Formula & Space group & Functional & Remark & Energy of mixing from SnCo3Ge2 and SiCo3Ge2 in the P6/mmm structure [meV/atom] \\
\hline
SnSiCo6Ge4 & P6/mmm & LDA & doubtful: it includes the strain energy of another functional's geometry & 21.47 \\